Calculated properties

- NiS (Cmc2_1, orthorhombic), fixed MnS cell: GGA-PBE average nearest-neighbor distance ⟨dNN⟩ 2.365 Å, average Ni-site bond length (4 nearest neighbors) 2.378 Å
- Sc2In2Al3N7 (Cm, monoclinic): PW91 (remark: doubtful) CBM effective mass 0.62 m0
- BaSrTi2O6 (P4/mmm, tetragonal), +1.2% (110) biaxial strain: GGA-PBEsol a 5.588 Å, c-axis length 3.984 Å, density 5.564 g/cm^3, average nearest-neighbor distance ⟨dNN⟩ 2.135 Å, shortest Ba nearest-neighbour distance 2.794 Å, distance from Ba to its farthest first-shell neighbor 2.827 Å
- Ba2ZrPbO6 (P4/mmm), -1% biaxial strain in the (110) plane: PET-OMat-S (machine-learned potential) strain energy 2.667 meV atom⁻¹, average of the two in-plane principal stresses (tension taken as positive) -2.759 GPa